DFT results

DFT (r2SCAN) run on Zn₄Rh₃ in R3̄, #148 finished: formation energy = -0.45 eV per atom
r2SCAN+rVV10 run on Ga₃Rh₂As₄ in P4̄m2, #115 finished: formation energy = -0.28 eV per atom
DFT (r2SCAN) run on Mg2CdTeSe2 in Imm2 finished: formation energy = -1.12 eV per atom
DFT (r2SCAN) run on FeBaSb₂ in I4/mmm, #139 finished: formation energy = -0.59 eV per atom
rev-vdW-DF2 run on Sn3Br4F8 in P21/c finished: formation energy = -1.84 eV per atom
DFT (r2SCAN) run on SnBeLiPN₄ in Pc, #7 finished: formation energy = -0.72 eV per atom
DFT (r2SCAN) run on WScC₂ in P6₃/mmc, #194 finished: formation energy = -0.48 eV per atom
DFT (r2SCAN) run on NbGeAs in P4/nmm, #129 finished: formation energy = -0.51 eV per atom
r2SCAN+rVV10 run on AlMgB₄ in P6/mmm, #191 finished: formation energy = -0.19 eV per atom
DFT (r2SCAN) run on GaNi₄Si₇ in Cm, #8 finished: formation energy = -0.31 eV per atom
DFT (r2SCAN) run on TiNiPd2 in Cmcm finished: formation energy = -0.54 eV per atom
DFT (r2SCAN) run on Ga₂LiPN₄ in I4̄, #82 finished: formation energy = -0.75 eV per atom